Simulation summary

Task: estimate the r2SCAN with HSE06 band edges result for Pb substituting for Al (Pb(Al)) in AlGa3P4 (P-43m) (chemically ordered alloy, growth conditions giving the lowest formation energy, Δμ(Pb) = -0.04 eV, Δμ(Al) = -1.44 eV with respect to elemental Pb and Al) (remark: not checked against measurements).
Answer: E_f(q = +1, EF = E_VBM) 0.02 eV and E_f(q = -1, EF = E_VBM) 3.89 eV

Task: estimate the optB88-vdW//rev-vdW-DF2 result for SiH2I2* dissociation into SiHI2* and H* on Si-terminated NbSi2(10-12) with 16.3 preadsorbed F atoms per nm² (slab area 1.53 × 10⁻¹⁴ cm² per cell) (remark: the same calculation in rev-vdW-DF2 missed its lab check on clean surfaces' barriers; the surface itself rearranges; it may split as it lands; the layer has a lower arrangement that the search missed; the layer rearranges into a higher form than its reference, and a lower one may exist; may include a further rebuilding of the surface; only an estimate, as no saddle converged).
Answer: barrier height from the adsorbed reactant to the transition state 2.17 eV

Task: estimate the rev-vdW-DF2 result for an ordered monolayer of the amine C6H7N (R-NH2 → RNH2*, R = phenyl) on clean (100) facet of MgO (surface density 3.25 molecules per nm², 2 in each cell) (remark: this kind of calculation missed its lab check; such changes were mostly too negative).
Answer: Φ_coated − Φ_uncoated (step in E_vac at zero band bending) -0.59 eV

Q: What does HSE06 give for interstitial H near the Al2SiO5/GaN(0001) interface (a-Al2SiO5/GaN(0001) (Ga face) interface 1, 1.8 Å into the a-Al2SiO5, 1 O bonded at q = +1, 1 Si bonded at q = -1) (remark: one site in one model; a metastable level; includes a wider rearrangement of the stack; the H stays a proton, with its electrons on the stack's own atoms; not converged with the cell's size; this method missed its lab check; includes rebonding)?
A: The mass-weighted structural difference between the equilibrium geometries in charge states 0 and -1 is 15.2 amu^½ Å.

Q: What does rev-vdW-DF2 on r2SCAN+rVV10 geometries give for the reaction Si-N + CH3OH → Si-OCH3 + H-N of one molecule with one Si-N bond in amorphous SiOCN with 11% H (modelled as Si40O40N18C10H14) (mean over 3 typical bonds) (remark: barely checked against measurements; the glass is a bond-switching model; probably about 0.2 eV too low, to judge by coupled cluster on molecules; at some sites the attacked bond doesn't fully break; at some sites a higher saddle may lie on the way)?
A: The saddle-point energy (isolated molecule + pristine glass taken as zero) is 2.17 eV and the transition-state energy above the molecule's lowest state beside the bond is 2.45 eV.

Task: estimate the ωB97M-V//ωB97X-D3(BJ) result for the gas-phase reaction Fe(CO)3(C5H5N) → Fe(CO)3 + C5H5N (py: pyridine) (remark: not checked against measurements).
Answer: D_0 1.31 eV

Task: estimate the TASK result for an As vacancy near the heterointerface of In0.5Al0.5As grown pseudomorphically on In0.5Ga0.5As(001) (5.1 Å into In0.5Al0.5As from interface no. 1, site having 2 Al and 2 In atoms as bonding partners) (remark: one site in one model; the same calculation in HSE06 missed its lab check).
Answer: Fermi level position above the In0.5Ga0.5As VBM where the stable charge state changes between +1 and -1 0.67 eV

Task: estimate the HSE06 result for Ga in an interstitial position (Ga(i)) in zinc-blende ZnS (F-43m) (minimum-energy geometry along the jump path) (remark: a rival form or path lies close; not checked against measurements).
Answer: relaxation volume in charge state +3 with the Fermi level at the valence band maximum 30.2 Å^3 and relaxation volume in charge state +3 with the Fermi level at the conduction band minimum 60.5 Å^3